First-principles data

formula  space group  system  functional  remark  result
Mg2CdZnTe4  P-4m2  biaxial ε∥ = +2%, (110) plane  PET-OMAD-S (machine-learned potential)  -  elastic strain energy 3.148 meV per atom; average in-plane stress (σxx + σyy)/2 (tensile > 0) 0.782 GPa
delafossite AgAlO2  R-3m  biaxial ε∥ = +1.6%, (10-10) plane  TM  -  elastic strain energy 6.923 meV per atom; average in-plane stress (σxx + σyy)/2 (tensile > 0) 6.338 GPa
FeCd2Ag  P4/mmm  +3% biaxial strain in (001), no Poisson relaxation  HSE12s  doubtful  elastic strain energy 15.95 meV per atom; average in-plane stress (σxx + σyy)/2 (tensile > 0) 4.021 GPa
NaLiAg2HfS4  P-42m  biaxial ε∥ = -1%, (001) plane  PET-OMat-S (machine-learned potential)  -  elastic strain energy 1.069 meV per atom; average in-plane stress (σxx + σyy)/2 (tensile > 0) -0.700 GPa
KIrS2  R3m  +1.5% [0001] uniaxial strain  DFT (r2SCAN)  -  elastic strain energy 1.233 meV per atom; uniaxial stress σ (positive in tension) 1.300 GPa
RbGaH4  F-43m  biaxial ε∥ = -0.5%, (111) plane  SevenNet-l3i5+D3(BJ) (machine-learned potential)  -  elastic strain energy 0.067 meV per atom; average in-plane stress (σxx + σyy)/2 (tensile > 0) -0.135 GPa
zinc-blende BeS  F-43m  +3% biaxial strain in the (001) plane, other dimensions held  MS-PBEl  -  elastic strain energy 16.78 meV per atom; average in-plane stress (σxx + σyy)/2 (tensile > 0) 5.916 GPa
Hf3Pt2SSe9  P3m1  +0.5% [1-100] uniaxial strain  r2SCAN+rVV10  -  elastic strain energy 0.234 meV per atom; uniaxial stress σ (positive in tension) 0.645 GPa
Ag  Fm-3m  +1.5% biaxial strain in the (110) plane, other dimensions held  PET-OMAD-S (machine-learned potential)  -  elastic strain energy 5.423 meV per atom; average in-plane stress (σxx + σyy)/2 (tensile > 0) 3.422 GPa
RbKZnSn  P2_1/m  biaxial ε∥ = +3.6%, (001) plane  DFT-PBEsol  -  elastic strain energy 3.916 meV per atom; average in-plane stress (σxx + σyy)/2 (tensile > 0) 0.474 GPa
Rb3CuI2  Immm  biaxial ε∥ = +1.5%, (001) plane  SG4  -  elastic strain energy 0.941 meV per atom; average in-plane stress (σxx + σyy)/2 (tensile > 0) 0.218 GPa
Cu2Au2Ag  C2/c  biaxial ε∥ = -0.75%, (001) plane  PET-OMat-S (machine-learned potential)  -  elastic strain energy 0.879 meV per atom; average in-plane stress (σxx + σyy)/2 (tensile > 0) -1.217 GPa
TaPt  P4/nmm  +3% biaxial strain in the (100) plane  PET-OMat-S (machine-learned potential)  -  elastic strain energy 17.32 meV per atom; average in-plane stress (σxx + σyy)/2 (tensile > 0) 5.448 GPa
InAlAsSb  Pmm2  -3.6% biaxial strain in the (100) plane  DFT (r2SCAN)  -  elastic strain energy 27.83 meV per atom; average in-plane stress (σxx + σyy)/2 (tensile > 0) -4.368 GPa
cubic inverse perovskite Ca3GeO  -  +0.75% [001] uniaxial strain  DFT-PBEsol  -  elastic strain energy 0.335 meV per atom; uniaxial stress σ (positive in tension) 0.790 GPa
HfCuSn  P6_3mc  +2% [1-100] uniaxial strain  MACE-MPA-0 (machine-learned potential)  -  elastic strain energy 3.531 meV per atom; uniaxial stress σ (positive in tension) 2.975 GPa
Pb3CdSe4  C2/m  biaxial ε∥ = -2.25%, (010) plane  SevenNet-0 (machine-learned potential)  -  elastic strain energy 6.584 meV per atom; average in-plane stress (σxx + σyy)/2 (tensile > 0) -1.732 GPa
SiC  Cmmm  [010]–[100] shear strain: +6.75%  GFN1-xTB (tight binding)  -  elastic strain energy 2.979 meV per atom; τ_shear 0.948 GPa
TaW3Mo4  Pmmm  biaxial ε∥ = +0.75%, (100) plane  hybrid DFT (HSE06)  doubtful  elastic strain energy 3.178 meV per atom
Ti2Pt2GeSi  P-4m2  biaxial ε∥ = +2.4%, (001) plane  SevenNet-l3i5 (machine-learned potential)  -  elastic strain energy 8.533 meV per atom; average in-plane stress (σxx + σyy)/2 (tensile > 0) 3.244 GPa
CaMg5As4  P-3m1  -4.5% biaxial strain in the (10-10) plane, other dimensions held  r2SCAN-L  -  elastic strain energy 41.32 meV per atom; average in-plane stress (σxx + σyy)/2 (tensile > 0) -7.425 GPa
In4AsPBi2  I-4  biaxial ε∥ = -0.75%, (001) plane  PET-MAD-S 1.6 (machine-learned potential)  -  elastic strain energy 0.702 meV per atom; average in-plane stress (σxx + σyy)/2 (tensile > 0) -0.471 GPa
monoclinic HfMo2O8  C2/c  +2% biaxial strain in (001), no Poisson relaxation  r2SCAN+rVV10  -  elastic strain energy 8.416 meV per atom; average in-plane stress (σxx + σyy)/2 (tensile > 0) 5.053 GPa
Rb2MgGeTe4  I-42m  +1.6% biaxial strain in (100), no Poisson relaxation  DFT (LDA)  -  elastic strain energy 2.856 meV per atom; average in-plane stress (σxx + σyy)/2 (tensile > 0) 0.840 GPa
In3Al2AsSb4  R3m  +2% biaxial strain in (10-10), no Poisson relaxation  DFT (r2SCAN)  -  elastic strain energy 9.041 meV per atom; average in-plane stress (σxx + σyy)/2 (tensile > 0) 2.197 GPa
HfTiSn2C4  P3m1  -3% biaxial strain in (11-20), no Poisson relaxation  PET-OMAD-S (machine-learned potential)  -  elastic strain energy 29.31 meV per atom; average in-plane stress (σxx + σyy)/2 (tensile > 0) -10.85 GPa
β-Cu2HgI4  -  +3% [001] uniaxial strain  DFT (r2SCAN)  -  elastic strain energy 1.434 meV per atom; uniaxial stress σ (positive in tension) 0.469 GPa
two-layer pseudowollastonite (CaSiO3)  C2/c  +2% biaxial strain in the (001) plane  DFT-PBEsol  -  elastic strain energy 3.488 meV per atom; average in-plane stress (σxx + σyy)/2 (tensile > 0) 2.078 GPa
ordered In0.5Al0.5P  P-4m2  biaxial ε∥ = +3%, (100) plane  PET-MAD-S 1.6 (machine-learned potential)  -  elastic strain energy 18.21 meV per atom; average in-plane stress (σxx + σyy)/2 (tensile > 0) 4.153 GPa
SrO2  Cmcm  +1.5% [001] uniaxial strain  TM  doubtful: it relaxed to a cell whose proportions differ from the given one's by over 8%  elastic strain energy 1.665 meV per atom; uniaxial stress σ (positive in tension) 2.341 GPa
InSbSe3  Cmc2_1  -1.5% [100] uniaxial strain  DFT (LDA)  -  elastic strain energy 1.372 meV per atom; uniaxial stress σ (positive in tension) -1.159 GPa
SrCaY2Au4Zn4  C2/m  biaxial ε∥ = +1.2%, (001) plane  HISS  -  elastic strain energy 1.928 meV per atom; average in-plane stress (σxx + σyy)/2 (tensile > 0) 1.158 GPa